Simulation summary

A Ga atom (neighbours O at 1.83, 1.86, 1.88 and 1.92 Å; nearest metal Ga at 2.75 Å; 1.89 Å from the defect) at an O vacancy (charge +1; the missing O was bonded to 2 Ga and 1 Zn; nearest metals Ga at 1.7 Å, Ga at 1.9 Å, Zn at 2.6 Å, Zn at 2.8 Å and Ga at 3.3 Å) in gallium zinc oxide (amorphous, 1 Ga per 1 Zn) was studied in HSE06 on r²SCAN geometries (remark: not checked against measurements; a learned potential made the glass; it may ionize in a larger cell; this method's Ga and In couplings were 30 to 70% too small in two measured radicals; the isotropic part lacks core polarization; this form is never the stable one in HSE06), where its isotropic ⁶⁹Ga hyperfine coupling equals 211 MHz, its principal ⁶⁹Ga hyperfine value (smallest in size) equals 202 MHz, its principal ⁶⁹Ga hyperfine value (middle in size) equals 203 MHz and its principal ⁶⁹Ga hyperfine value (largest in size) equals 229 MHz.

Within LAK on r²SCAN geometries, a Ga atom (neighbours O at 1.80, 1.83 and 1.84 Å; nearest metal Ga at 2.59 Å; 1.89 Å from the defect) at an O vacancy holding one H (charge 0; as H on metal; the missing O was bonded to 3 Ga; nearest metals Ga at 1.9 Å, Ga at 1.9 Å, Ga at 2.0 Å, Ga at 3.6 Å and Zn at 3.7 Å) in gallium zinc oxide (amorphous, 5 Ga per 1 Zn) (remark: not checked against measurements; a learned potential made the glass; the isotropic part lacks core polarization; this form is never the stable one in HSE06) is found to have an isotropic ⁶⁹Ga hyperfine coupling of 1201 MHz, a principal ⁶⁹Ga hyperfine value (smallest in size) of 1142 MHz, a principal ⁶⁹Ga hyperfine value (middle in size) of 1145 MHz and a principal ⁶⁹Ga hyperfine value (largest in size) of 1318 MHz.

Within HSE06 on r²SCAN geometries, a Ga atom (neighbours O at 1.83, 1.83, 1.86 and 1.89 Å; nearest metal Zn at 2.92 Å; 4.07 Å from the defect) at interstitial H (charge 0; as H on metal; nearest metals Zn at 1.8 Å, Zn at 2.7 Å, Ga at 3.0 Å, Ga at 3.3 Å and Ga at 3.3 Å) in non-crystalline InGaZnO4 (remark: a learned potential made the glass; this method's Ga and In couplings were 30 to 70% too small in two measured radicals; the isotropic part lacks core polarization; this form is never the stable one in HSE06) is found to have an isotropic ⁶⁹Ga hyperfine coupling of 8.3 MHz, a principal ⁶⁹Ga hyperfine value (smallest in size) of 4.3 MHz, a principal ⁶⁹Ga hyperfine value (middle in size) of 5.0 MHz and a principal ⁶⁹Ga hyperfine value (largest in size) of 15.5 MHz.

Within HSE06 on r²SCAN geometries, a Ga atom (neighbours O at 1.84, 1.86, 1.86 and 1.86 Å; nearest metal Ga at 3.08 Å; 4.13 Å from the defect) at an O vacancy holding one H (charge 0; as H on metal; the missing O was bonded to 3 Ga; nearest metals Ga at 1.7 Å, Ga at 1.9 Å, Ga at 2.1 Å, Ga at 2.8 Å and Ga at 3.1 Å) in non-crystalline Ga2O3 (remark: not checked against measurements; a learned potential made the glass; this method's Ga and In couplings were 30 to 70% too small in two measured radicals; the isotropic part lacks core polarization; this form is never the stable one in HSE06) is found to have an isotropic ⁶⁹Ga hyperfine coupling of 210 MHz, a principal ⁶⁹Ga hyperfine value (smallest in size) of 203 MHz, a principal ⁶⁹Ga hyperfine value (middle in size) of 204 MHz and a principal ⁶⁹Ga hyperfine value (largest in size) of 223 MHz.

Within r2SCAN, a Ga atom (neighbours O at 1.85, 1.88 and 1.91 Å; H at 1.57 Å; nearest metal In at 3.18 Å; 1.56 Å from the defect) at an O vacancy holding one H (charge 0; as H on metal; the missing O was bonded to 1 In and 2 Ga; nearest metals Ga at 1.9 Å, In at 2.1 Å, Ga at 2.1 Å, Ga at 3.1 Å and Ga at 3.6 Å) in indium gallium oxide (amorphous, 1 In per 5 Ga) (remark: not checked against measurements; a learned potential made the glass; this method's Ga and In couplings were 30 to 70% too small in two measured radicals; the isotropic part lacks core polarization; this form is never the stable one in HSE06) is found to have an isotropic ⁶⁹Ga hyperfine coupling of 230 MHz, a principal ⁶⁹Ga hyperfine value (smallest in size) of 216 MHz, a principal ⁶⁹Ga hyperfine value (middle in size) of 216 MHz and a principal ⁶⁹Ga hyperfine value (largest in size) of 258 MHz.

Within LAK on r²SCAN geometries, a Ga atom (neighbours O at 1.86, 1.86 and 1.89 Å; nearest metal Ga at 3.08 Å; 1.73 Å from the defect) with the most spin in its sphere at an O vacancy (charge +1; the missing O was bonded to 1 In, 1 Ga and 1 Zn; nearest metals Ga at 1.7 Å, Zn at 2.0 Å, In at 2.5 Å, Ga at 3.1 Å and In at 3.5 Å) in amorphous In-Ga-Zn oxide (In:Ga:Zn = 1:3:2) (remark: not checked against measurements; a learned potential made the glass; the isotropic part lacks core polarization; this form is never the stable one in HSE06) is found to have an isotropic ⁶⁹Ga hyperfine coupling of 1534 MHz, a principal ⁶⁹Ga hyperfine value (smallest in size) of 1469 MHz, a principal ⁶⁹Ga hyperfine value (middle in size) of 1470 MHz and a principal ⁶⁹Ga hyperfine value (largest in size) of 1663 MHz.